Simulation summary

| crystal | symmetry | system | method | result |
|---|---|---|---|---|
| LiPt3 | Pm-3m | in the unit cell of ErPt3 | rVV10+U+SOC | calculated VBM–CBM gap 0.0 eV |
| TiMo3SSe7 | Pm | - | vdW-DF2 | calculated VBM–CBM gap 0.0 eV |
| C12H4F4Cl2O2 | P-1 | pressurized to 3 GPa | rVV10 | lowest zone-center optical phonon frequency (negative if imaginary) 56.01 cm^-1 |
| SrAu5Zn | I-4m2 | - | r²SCAN | cell length a 7.191 angstrom; cell length c 5.329 angstrom; D_calc 13.71 g/cm3; mean nearest-neighbor separation 2.812 angstrom; shortest Sr–neighbor distance in the first coordination shell 3.094 angstrom; longest Sr–X distance (X = first-shell neighbor) 3.326 angstrom |
| MgPb3S3Se | R3m | under biaxial strain of +4.5% in the (0001) plane | LDA | calculated minimum direct band gap 0.427 eV |
| La2Pd | Pnma | - | r²SCAN | average volume per atom 29 Å³/atom |
| Ti4MnPd3 | P4/mmm | - | HISS | average DOS within approximately ±0.2 eV of the Fermi level 0.557 states/eV per atom |
| NpSi3 | P4/mmm | - | PBEsol+SOC | average DOS within approximately ±0.4 eV of the Fermi level 0.987 states/eV per atom; maximum atom-resolved spin moment 1.276 μ_B; maximum absolute m_orb over all atomic sites 1.068 μ_B |
| In2MoO6 | I-42m | - | r²SCAN0 | calculated minimum direct band gap 5.073 eV |
| Cu3In | Fm-3m | - | PBEsol+SOC | formation energy per atom 0.0 eV per atom |
| ZrRuFeAl | F-43m | - | PBEsol | total magnetic moment per atom 0.2 Bohr magnetons per atom |
| Eu2PtCuAl4 | Amm2 | - | HSEsol | average volume per atom 21 Å³/atom |
| cubic Pb2ScTaO6 | Fm-3m | - | LDA | hole effective mass (harmonic mean over directions) 0.435 m0 |
| Mg3Au2Hg2Sb4 | P-3m1 | - | PET-OMAD-S (machine-learned potential) | average volume per atom 24 Å³/atom |
| C6H12N2O4 | P-1 | at 4 GPa | LC-ωPBE | calculated minimum direct band gap 10.37 eV |
| Mo3PtB4 | Pmmm | +0.5% uniaxial deformation along [100] | r²SCAN | cell length a 3.084 angstrom; b 3.189 angstrom; cell length c 8.487 angstrom; D_calc 10.47 g/cm3; mean nearest-neighbor separation 2.070 angstrom; shortest Pt–neighbor distance in the first coordination shell 2.364 angstrom |